Simulation summary

## Mg-W compound MgW in Cmmm
PBEsol results
longest Mg–X distance (X = first-shell neighbor): 3.344 Å

## ordered Mg$_{0.5}$Hg$_{0.5}$Te$_{5}$ in C2/m, at 4 GPa
PBEsol results
longest Mg–X distance (X = first-shell neighbor): 2.889 Å
volume change: -10.64 %